SrCu2CdSb2 (P-3m1, no. 164) was studied in r2SCAN+SOC, where its mean atomic volume equals 22.8 A^3/atom.
Within r2SCAN, NiVO4 (C2/m, no. 12) (uniaxial strain ∥ [010]: -1.5%) is found to have a mean atomic volume of 10.9 A^3/atom.
Within PET-OMat-S (machine-learned potential), LiAg2SbSe4 (P-42m, no. 111) is found to have a mean atomic volume of 35.3 A^3/atom.
Within MACE-MPA-0 (machine-learned potential), Pt3Ni4Ge4 (P3m1) (+1.6% uniaxial strain along [0001]) is found to have a mean atomic volume of 14.5 A^3/atom.
BaRhIrSn2 (I-4m2) (+1.2% biaxial strain in the (100) plane) was studied in r2SCAN, where its mean atomic volume equals 24.6 A^3/atom.
Within PBEsol, CrIrZn4 (C2/m, no. 12) (remark: not the ground state) is found to have a mean atomic volume of 13.4 A^3/atom.
Within CHGNet 0.3.0 (machine-learned potential), ordered Ta0.5Nb0.5Mo4 (P4/m, no. 83) ((100)-plane biaxial strain: +0.5%) is found to have a mean atomic volume of 16.3 A^3/atom.
Nb6CuAsP (P-6, no. 174) ((0001)-plane biaxial strain: +2.4%) was studied in r2SCAN, where its mean atomic volume equals 16.9 A^3/atom.
Within MEAM (force field), MnFeNi6 (P4/mmm, no. 123) is found to have a mean atomic volume of 11.3 A^3/atom.
Pb8S5SeTe2 (P2/m, no. 10) was studied in PET-MAD-S 1.6 (machine-learned potential), where its mean atomic volume equals 29.1 A^3/atom.
Within PBEsol, Ag2CoAu9 (C2/m, no. 12) is found to have a mean atomic volume of 16.5 A^3/atom.
Within PBEsol, Co3Ga2SnGe (C2/c, no. 15) (nonmagnetic calculation) is found to have a mean atomic volume of 13.8 A^3/atom.